Simulation summary

We ran r²SCAN+rVV10 on C₁₁H₁₈O₄ (P2₁) and found that its stiffness coefficient c46 is 2.6 GPa.
When lanthanum magnesium iridium oxide (La₅MgIr₃O₁₆) (P1̄) is calculated with r²SCAN, the stiffness coefficient c24 is 1.1 GPa, the stiffness coefficient c25 is 3.6 GPa, the stiffness coefficient c26 is -4.5 GPa, the stiffness coefficient c34 is -4.2 GPa, the stiffness coefficient c35 is 1.3 GPa and the stiffness coefficient c36 is -4.9 GPa.
When BaCu2In5 (Immm) is calculated with r²SCAN, the In 5p electron count per atom (filled states) is 2.3 and the mean energy of the filled indium 5p states measured from the Fermi level is -3.19 eV.
When calcium manganese aluminum oxide (Ca₂MnAlO₅) (Ima2) is calculated with r²SCAN+U, the λ at the reflectance dip is 440 nm and the dip reflectance is 7 %.
We ran r²SCAN with spin–orbit coupling on rubidium sodium cerium selenide (Rb₂Na₂CeSe₄) (C2/m) and found that its r²SCAN bandgap including SOC is 0.91 eV.
We ran r²SCAN+rVV10 on lanthanum gold nitride (La₃AuN) (Cmcm) and found that its mean atoms-in-molecules (AIM) basin volume for La is 25.1 Å³, its mean atoms-in-molecules (AIM) basin volume for Au is 37.0 Å³ and its mean atoms-in-molecules (AIM) basin volume for N is 15.2 Å³.
We ran r²SCAN on the Ca-Ir-Al compound CaIr₂Al₁₀ (Cmcm) and found that its calculated bandgap energy is 0.00 eV.
When Gd1 H2 N1 O5 (P2₁) is calculated with HSE06, the calculated bandgap energy is 5.57 eV.
We ran r²SCAN on Ge1 Hf3 P2 (Immm) and found that its real part ε_1 of the complex permittivity for 633 nm light is 5.1 and its imaginary part of the relative permittivity at 633 nm is 12.
When sodium yttrium plutonium selenide (Na₃Y₃PuSe₈) (R3̄m) is calculated with r²SCAN+rVV10, the net magnetization is 0.00 μB per atom.
We ran r²SCAN+rVV10 on (C4H4N2)(C4H4O4) (P-1) and found that its electron DOS effective mass is 3.3 m_e, its effective density of states at the conduction band edge at 300 K is 1.5e+20 cm^-3, its splitting between the lowest and second-lowest conduction bands is 0.26 eV, its valence-band hole effective mass is 7.9 m_e, its hole density-of-states effective mass is 13 m_e and its N_V (300 K) is 1.1e+21 cm^-3.
We ran r²SCAN on ordered Ba₁.₅Ca₁.₅Ag₂ (Amm2) and found that its atomic volume is 34.8 Å³ per atom.
When magnesium manganese vanadium oxide (MgMnV₅O₁₂) (P1) is calculated with r²SCAN+U, the mean atomic spin moment of manganese including its induced spin density is 5 μ_B.
When NaCa2PuO6 (P21/c) is calculated with r²SCAN, the J_s is 0.086 T.
We ran HSE06 on diphosphorus tetrabromide (P1̄) and found that its calculated bandgap energy is 2.90 eV.
We ran r²SCAN+U on Ag2CuPuO6 (C2/m) and found that its Pu–O nearest-neighbor distance is 1.84 Å, its Cu–O nearest-neighbor distance is 1.86 Å and its Ag–O nearest-neighbor distance is 2.23 Å.
We ran r²SCAN on anglesite (PbSO4) (Pnma) and found that its electron DOS effective mass is 1.4 m_e, its effective density of states at the conduction band edge at 300 K is 4.4e+19 cm^-3, its splitting between the lowest and second-lowest conduction bands is 0.00 eV, its valence-band hole effective mass is 1.6 m_e, its hole density-of-states effective mass is 3.0 m_e and its N_V (300 K) is 1.3e+20 cm^-3.
We ran r²SCAN with spin–orbit coupling on the K-Na-Mg-Tl compound K₆Na₁₄MgTl₁₈ (Pm3̄) and found that its r²SCAN bandgap including SOC is 0.00 eV.
When the Ba-Ag-Al compound BaAgAl₃ (I4mm) is calculated with r²SCAN, the bulk modulus is 57 GPa.
We ran r²SCAN+U on strontium lead neptunium oxide (SrPb₂NpO₆) (R3) and found that its magnitude of m_s(Np) with SOC is 0.99 μ_B and its net spin moment with SOC is 0.94 μB per formula unit.
We ran r²SCAN on UNi5 (F-43m) and found that its bare intraband plasma frequency ħω_p is 1.84 eV, its lowest plasmon excitation energy is 11.31 eV, its total solar absorptance of an opaque surface is 36 %, its luminous transmittance of a 10 nm thick film is 15 % and its average interband ε₂ between 800 and 2500 nm is 68.
We ran r²SCAN+rVV10 on cesium lithium yttrium chloride (CsLiYCl₅) (C2/c) and found that its Cs 5p electron count per atom (filled states) is 6.0, its occupied Cs 5p band center relative to the valence band maximum is -5.44 eV, its Y 4d electron count per atom (filled states) is 1.6, its Cl 3p electron count per atom (filled states) is 5.6 and its occupied Cl 3p band center relative to the valence band maximum is -0.97 eV.
We ran r²SCAN+rVV10 on B3 Br3 S3 (P2₁/c) and found that its Bader partial charge averaged over B sites is 1.77 e, its Bader partial charge averaged over S sites is -1.20 e and its Bader partial charge averaged over Br sites is -0.57 e.
When As1 H1 La2 O1 (I4̄m2) is calculated with r²SCAN, the atomic volume is 19.5 Å³ per atom.
When C₂₈H₃₆N₁₂ (P1̄) is calculated with r²SCAN+rVV10, the formation enthalpy is 0.04 eV/atom.
We ran r²SCAN on Pt3Ga2 (P63/mmc) and found that its imaginary part of the interband dielectric function at 0.5 eV is 83, its imaginary part of the interband dielectric function at 0.75 eV is 64, its imaginary part of the interband dielectric function at 1 eV is 29, its imaginary part of the interband dielectric function at 1.25 eV is 21, its imaginary part of the interband dielectric function at 1.5 eV is 22 and its imaginary part of the interband dielectric function at 2 eV is 25.
When potassium silver uranium sulfide (KAgUS₃) (P2₁/m) is calculated with r²SCAN+rVV10, the Ag–S nearest-neighbor distance is 2.51 Å, the U–S nearest-neighbor distance is 2.66 Å and the K–S nearest-neighbor distance is 3.25 Å.
When MnAl2Te4 (Fd-3m) is calculated with r²SCAN+rVV10, the asymptotic Curie temperature is -142 K.
When the Pd-Sn compound Pd₅Sn₂ (Cccm) is calculated with r²SCAN, the formation enthalpy is -0.47 eV/atom.
We ran r²SCAN on the Ti-Ni-Zn compound Ti₄Ni₁₅Zn (P4/mmm) and found that its Ti–Ni nearest-neighbor distance is 2.49 Å, its NN Ni–Ni separation is 2.50 Å and its Ni–Zn nearest-neighbor distance is 2.50 Å.
We ran r²SCAN+rVV10 on rubidium platinum protactinium sulfide (RbPtPaS₃) (Cmcm) and found that its formation enthalpy is -1.51 eV/atom.
We ran r²SCAN on SrPt2Zn3 (P6/mmm) and found that its atomic volume is 18.4 Å³ per atom.